Computed values

Compound, Space group, Functional, Remark, Unit-cell parameter c [Å]
CaRuIn, Pnma, r²SCAN, doubtful: two programs disagree under PBEsol, 8.144